Calculated properties

Within r2SCAN meta-GGA, Os₇Tm₄Ge₆ in Im-3m, #229 is found to have a total spin magnetization (SOC included, 4f moments excluded) of 0.09 μB per formula unit. Within r2SCAN meta-GGA, Ir₂W in Cmcm, #63 is found to have an average Bader volume per W atom of 12.6 Å³ and an average Bader volume per Ir atom of 15.7 Å³. Al₄SiO₈ in C2/m, #12 was studied in GW (G₀W₀@r2SCAN), where its theoretical lowest direct bandgap equals 8.22 eV, its Z_VBM equals 0.81 and its QP renormalization factor Z_CBM equals 0.86. Experiment gives Al4SiO8 (mullite, Pbam) a band gap of 7.7 eV (single crystal, electron energy loss). AuCs₃S₂ in R-3c, #167 was studied in r2SCAN+rVV10, where its shear modulus equals 5.5 GPa, its Young's modulus equals 15.0 GPa, its Poisson's ratio equals 0.37, its crystal density equals 4.65 g cm⁻³, its inverse volume compressibility equals 19.4 GPa and its A_U equals 0.20. BeHgTe₂ in I-42d, #122 was studied in r2SCAN shifted to the HSE06 gap with spin–orbit coupling, where its RI at 589 nm (polarization ⊥ c) equals 3.65 and its real part of the refractive index for E ∥ c at 589 nm equals 3.39. Within r2SCAN meta-GGA, CdNa₂O₂ in P2₁/c, #14 is found to have a theoretical E_gap of 1.4 eV. AuNiCa₂ in Amm2, #38 was studied in r2SCAN meta-GGA, where its N_3d(E_F) of Ca in states/(eV·Ca atom) equals 0.22, its N_3d(E_F) of Ni in states/(eV·Ni atom) equals 0.39 and its N_5d(E_F) of Au in states/(eV·Au atom) equals 0.041. LuRaSi₄N₇ in P6₃mc, #186 was studied in r2SCAN meta-GGA, where its average Bader volume per Ra atom equals 23.5 Å³, its average Bader volume per Lu atom equals 11.8 Å³, its average Bader volume per Si atom equals 3.5 Å³ and its average Bader volume per N atom equals 15.2 Å³. CaIrSb in Pnma was studied in r2SCAN meta-GGA, where its D(E_F) equals 0.47 per eV per atom. Within r2SCAN meta-GGA, Al₂ZnSc in Cmcm, #63 is found to have a Sc 3d orbital occupancy per atom of 2.2, a mean energy of the filled scandium 3d states measured from the Fermi level of -1.86 eV, a Zn 3d orbital occupancy per atom of 9.9, a mean energy of the filled zinc 3d states measured from the Fermi level of -7.56 eV, an Al 3p orbital occupancy per atom of 2.5 and a mean energy of the filled aluminum 3p states measured from the Fermi level of -3.35 eV. Within r2SCAN+rVV10, C₁₄H₈I₂N₄ in P2₁/c, #14 is found to have a hole effective mass along the b axis of 4.7 mₑ and an a-axis hole effective mass of 7.1 mₑ. Within r2SCAN meta-GGA, Ga₄Au₃RhCa₂ in P-4m2, #115 is found to have a Rh 4d orbital occupancy per atom of 8.5, a mean energy of the filled rhodium 4d states measured from the Fermi level of -2.43 eV, an Au 5d orbital occupancy per atom of 9.6, a mean energy of the filled gold 5d states measured from the Fermi level of -5.40 eV, a Ga 4s orbital occupancy per atom of 1.3 and a mean energy of the filled gallium 4s states measured from the Fermi level of -6.63 eV.